Formula & Symmetry & Case & Theory & Remark & Result \\
\hline
InGaAlSb3 & Imm2 & - & DFT-PBEsol & - & atomic volume 30.8 Å^3/atom \\
Co3NiSi8 & I4/mmm & neutral C interstitial, supercell size: 24 atoms, reference: pure elements & AM05 & doubtful: it includes the strain energy of another functional's geometry & energy of formation 3.46 eV \\
Pb2TiVO6 & P4/mmm & substitutional As impurity at the O site (site 1 of 5), 16.7% As-doped & WC & - & DOS near E_F (about ±0.4 eV) 0.216 states/eV per atom \\
Sr2ZrSnO6 & P4/mmm & - & MACE-MPA-0 (machine-learned potential) & - & single-crystal elastic constant C44 70.91 GPa; Poisson's ratio (Voigt–Reuss–Hill average) 0.258; longitudinal acoustic velocity (polycrystalline average) 6.778 km/s; polycrystalline transverse sound velocity 3.870 km/s; Debye temperature from elastic constants 527.3 K \\
NiCuAl & P3m1 & neutral N interstitial, supercell size: 27 atoms, reference: pure elements & DFT-r2SCAN & doubtful & energy of formation 0.51 eV \\
rhombohedral Sb & R-3m & (10-11) surface, 10.8 Å film & PW91 & - & specific surface energy 0.32 J/m2 \\
Te5Se & P2 & (100) facet, 17.4 Å thick & DFT-PBE & - & ionisation energy 4.99 eV \\
Cd2Zn3S3Te2 & R3m & (11-20) facet, 4.1 Å thick & DFT-PBEsol & - & ionisation energy 5.80 eV \\